the aqueous conversion of [Ca(HO2)(H2O)6]⁺ (distorted dodecahedral, singlet, ligand bound by 1 O and 1 OH, protonated at coordinated O) to [Ca(HO2)(H2O)5]⁺ (pentagonal bipyramidal, singlet, ligand bound by 1 O and 1 OH, protonated at coordinated O) (balanced by liquid water; ligand, in any protonation state: peroxide) was studied in LC-ωPBE-D3(BJ)/SMD//B3LYP-D4 with no outer waters (remark: not checked against measurements), where its standard Gibbs energy change at 25 °C equals -10.8 kJ/mol.
Within r2SCAN-D4/SMD//B3LYP-D4 with no outer waters, the aqueous conversion of [Hg(C2H8N2)(H2O)3]²⁺ (distorted square pyramidal, singlet, ligand bound by 2 amine N) to [Hg(C2H9N2)(OH)]²⁺ (linear, singlet, ligand bound by 1 amine N, protonated at amine N) (balanced by liquid water; ligand, in any protonation state: ethylenediamine) (remark: not checked against measurements) is found to have a standard Gibbs energy change at 25 °C of -18.9 kJ/mol.
the aqueous conversion of [InCl3(H2O)3] (distorted octahedral, singlet) to [InCl3(H2O)2] (trigonal bipyramidal, singlet) (balanced by liquid water) was studied in r2SCAN-D4/SMD//B3LYP-D4 with no outer waters (remark: not checked against measurements), where its standard Gibbs energy change at 25 °C equals 6.1 kJ/mol.
Within ωB97M-V/SMD//B3LYP-D4 with 12 explicit outer waters and a learned potential's vibrations, the aqueous conversion of [Cu(C4H2O4)(H2O)3] (square pyramidal, doublet, ligand bound by 2 carboxyl O) to [Cu(C4H2O4)(H2O)5] (octahedral, doublet, ligand bound by 1 carboxyl O) (balanced by liquid water; ligand, in any protonation state: maleate) (remark: not checked against measurements; unsure by about 10 kJ/mol) is found to have a standard Gibbs energy change at 25 °C of 7.0 kJ/mol.
the aqueous conversion of [Ga(HCO3)(OH)(H2O)4]⁺ (octahedral, singlet, ligand bound by 1 O, protonated at O) to [Ga(HCO3)(OH)(H2O)3]⁺ (octahedral, singlet, ligand bound by 2 O, protonated at O) (balanced by liquid water; ligand, in any protonation state: carbonate) was studied in PBE0-D3(BJ)/SMD//B3LYP-D4 with no outer waters (remark: not checked against measurements), where its standard Gibbs energy change at 25 °C equals 8.6 kJ/mol.
Within ωB97M-V/SMD//B3LYP-D4 with no outer waters, the aqueous conversion of [Cu(C2H3O2)(H2O)5]⁺ (octahedral, doublet, ligand bound by 1 carboxyl O) to [Cu(C2H3O2)(H2O)4]⁺ (square pyramidal, doublet, ligand bound by 1 carboxyl O) (balanced by liquid water; ligand, in any protonation state: acetate) (remark: not checked against measurements) is found to have a standard Gibbs energy change at 25 °C of 0.3 kJ/mol.
Within PBE0-D3(BJ)/SMD//B3LYP-D4 with no outer waters, the aqueous conversion of [Fe(C6H5N3)(H2O)5]³⁺ (octahedral, sextet, ligand bound by 1 ring N, protonated at ring N) to [Fe(C6H5N3)(H2O)6]³⁺ (capped trigonal prismatic, sextet, ligand bound by 1 ring N, protonated at ring N) (balanced by liquid water; ligand, in any protonation state: benzotriazole) (remark: not checked against measurements) is found to have a standard Gibbs energy change at 25 °C of 40.7 kJ/mol.
Within ωB97M-V/SMD//B3LYP-D4 with no outer waters, the aqueous conversion of [Ce(C6H5O7)(H2O)6] (capped square antiprismatic, doublet, ligand bound by 1 alcohol OH and 2 carboxyl O, protonated at coordinated alcohol O) to [Ce(C6H5O7)(H2O)5] (dodecahedral, doublet, ligand bound by 3 carboxyl O, protonated at alcohol O) (balanced by liquid water; ligand, in any protonation state: citrate) (remark: not checked against measurements) is found to have a standard Gibbs energy change at 25 °C of -2.2 kJ/mol.
the aqueous conversion of [VO2(H2PO4)(OH)]⁻ (tetrahedral, singlet, ligand bound by 1 phosphoryl O, protonated at phosphoryl O ×2) to [VO(HPO4)(OH)2]⁻ (square pyramidal, singlet, ligand bound by 2 phosphoryl O, protonated at phosphoryl O) (balanced by liquid water; ligand, in any protonation state: phosphate) was studied in LC-ωPBE-D3(BJ)/SMD//B3LYP-D4 with no outer waters (remark: not checked against measurements), where its standard Gibbs energy change at 25 °C equals 13.7 kJ/mol.
the aqueous conversion of [Ni(NH3)(OH)(H2O)4]⁺ (octahedral, triplet) to [Ni(NH3)(OH)(H2O)3]⁺ (square pyramidal, triplet) (stoichiometry completed with H₂O(l)) was studied in PBE0-D3(BJ)/SMD//B3LYP-D4 with no outer waters (remark: not checked against measurements), where its standard Gibbs energy change at 25 °C equals 4.2 kJ/mol.
Within r2SCAN-D4/SMD//B3LYP-D4 with no outer waters, the aqueous conversion of [Ti(SO4)(H2O)5]²⁺ (pentagonal bipyramidal, singlet, ligand bound by 2 sulfuryl O) to [Ti(HSO4)(OH)(H2O)5]²⁺ (pentagonal bipyramidal, singlet, ligand bound by 1 sulfuryl O, protonated at sulfuryl O) (balanced by liquid water; ligand, in any protonation state: sulfate) (remark: not checked against measurements) is found to have a standard Gibbs energy change at 25 °C of 25.8 kJ/mol.
the aqueous conversion of [SiF(OH)4]⁻ (trigonal bipyramidal, singlet) to [SiOF(OH)2]⁻ (tetrahedral, singlet) (stoichiometry completed with H₂O(l)) was studied in PBE0-D3(BJ)/SMD//B3LYP-D4 with no outer waters (remark: not checked against measurements), where its standard Gibbs energy change at 25 °C equals 2.4 kJ/mol.
Within PBE0-D3(BJ)/SMD//B3LYP-D4 with no outer waters, the aqueous conversion of [NbO(C2H3O2)(OH)3(H2O)]⁻ (distorted octahedral, singlet, ligand bound by 1 carboxyl O) to [NbO(C2H3O2)(OH)3]⁻ (octahedral, singlet, ligand bound by 2 carboxyl O) (balanced by liquid water; ligand, in any protonation state: acetate) (remark: not checked against measurements) is found to have a standard Gibbs energy change at 25 °C of -2.7 kJ/mol.
Within PBE0-D3(BJ)/SMD//B3LYP-D4 with no outer waters, the aqueous conversion of [MoO2(O2)(H2O)2] (roughly trigonal prismatic, singlet, ligand bound by 2 O) to [MoO(O2)(OH)2(H2O)] (octahedral, singlet, ligand bound by 2 O) (balanced by liquid water; ligand, in any protonation state: peroxide) (remark: not checked against measurements) is found to have a standard Gibbs energy change at 25 °C of 2.1 kJ/mol.
the aqueous conversion of [Zn(C7H5O2)(H2O)5]⁺ (octahedral, singlet, ligand bound by 1 carboxyl O) to [Zn(C7H5O2)(H2O)3]⁺ (trigonal bipyramidal, singlet, ligand bound by 2 carboxyl O) (balanced by liquid water; ligand, in any protonation state: benzoate) was studied in PBE0-D3(BJ)/SMD//B3LYP-D4 with no outer waters (remark: not checked against measurements), where its standard Gibbs energy change at 25 °C equals 4.4 kJ/mol.
Within r2SCAN-D4/SMD//B3LYP-D4 with no outer waters, the aqueous conversion of [Bi(C4H4O6)(H2O)5]⁺ (distorted pentagonal bipyramidal, singlet, ligand bound by 1 alcohol O and 1 carboxyl O, protonated at alcohol O and carboxyl O) to [Bi(C4H4O6)(H2O)2]⁺ (square pyramidal, singlet, ligand bound by 1 alcohol O, 1 alcohol OH and 1 carboxyl O, protonated at carboxyl O and coordinated alcohol O) (balanced by liquid water; ligand, in any protonation state: L-tartrate) (remark: not checked against measurements) is found to have a standard Gibbs energy change at 25 °C of 11.1 kJ/mol.
Within r2SCAN-D4/SMD//B3LYP-D4 with no outer waters, the aqueous conversion of [Zn(C2H7O7P2)(H2O)4]⁺ (octahedral, singlet, ligand bound by 2 phosphoryl O, protonated at alcohol O and phosphoryl O ×3) to [Zn(C2H7O7P2)(H2O)5]⁺ (octahedral, singlet, ligand bound by 1 phosphoryl O, protonated at alcohol O and phosphoryl O ×3) (balanced by liquid water; ligand, in any protonation state: 1-hydroxyethane-1,1-diphosphonate) (remark: not checked against measurements) is found to have a standard Gibbs energy change at 25 °C of 0.7 kJ/mol.
Within LC-ωPBE-D3(BJ)/SMD//B3LYP-D4 with no outer waters, the reaction [ZnCl(H<sub>2</sub>O)<sub>5</sub>]⁺ (octahedral, singlet) → [ZnCl(H<sub>2</sub>O)<sub>4</sub>]⁺ (trigonal bipyramidal, singlet) in water (stoichiometry completed with H₂O(l)) (remark: not checked against measurements) is found to have a standard Gibbs energy change at 25 °C of -4.8 kJ/mol.
the aqueous conversion of [ZrF3(OH)2(H2O)]⁻ (octahedral, singlet) to [ZrF3(OH)2(H2O)2]⁻ (pentagonal bipyramidal, singlet) (stoichiometry completed with H₂O(l)) was studied in ωB97M-V/SMD//B3LYP-D4 with 12 explicit outer waters and a learned potential's vibrations (remark: not checked against measurements; unsure by about 10 kJ/mol), where its standard Gibbs energy change at 25 °C equals 19.0 kJ/mol.
Within LC-ωPBE-D3(BJ)/SMD//B3LYP-D4 with no outer waters, the aqueous conversion of [Bi(NH3)3(H2O)3]³⁺ (roughly octahedral, singlet) to [Bi(NH3)3(H2O)2]³⁺ (square pyramidal, singlet) (stoichiometry completed with H₂O(l)) (remark: not checked against measurements) is found to have a standard Gibbs energy change at 25 °C of 0.9 kJ/mol.
Within r2SCAN-D4/SMD//B3LYP-D4 with no outer waters, the aqueous conversion of [OsO4(OH)2]²⁻ (distorted octahedral, singlet) to [OsO5]²⁻ (trigonal bipyramidal, singlet) (stoichiometry completed with H₂O(l)) (remark: not checked against measurements) is found to have a standard Gibbs energy change at 25 °C of -0.5 kJ/mol.
Within ωB97M-V/SMD//B3LYP-D4 with no outer waters, the aqueous conversion of [HfF2(H2O)6]²⁺ (dodecahedral, singlet) to [HfF2(H2O)5]²⁺ (capped trigonal prismatic, singlet) (stoichiometry completed with H₂O(l)) (remark: not checked against measurements) is found to have a standard Gibbs energy change at 25 °C of 6.1 kJ/mol.
Within r2SCAN-D4/SMD//B3LYP-D4 with no outer waters, the aqueous conversion of [Ga(NH2OH)(OH)(H2O)4]²⁺ (octahedral, singlet, ligand bound by 1 O on N, protonated at amine N) to [Ga(NH2OH)(OH)(H2O)3]²⁺ (trigonal bipyramidal, singlet, ligand bound by 1 O on N, protonated at amine N) (balanced by liquid water; ligand, in any protonation state: hydroxylamine) (remark: not checked against measurements) is found to have a standard Gibbs energy change at 25 °C of 29.4 kJ/mol.
the aqueous conversion of [In(C2O4)(H2O)4]⁺ (octahedral, singlet, ligand bound by 2 carboxyl O) to [In(C2O4)(H2O)5]⁺ (capped trigonal prismatic, singlet, ligand bound by 2 carboxyl O) (balanced by liquid water; ligand, in any protonation state: oxalate) was studied in PBE0-D3(BJ)/SMD//B3LYP-D4 with no outer waters (remark: not checked against measurements), where its standard Gibbs energy change at 25 °C equals 15.0 kJ/mol.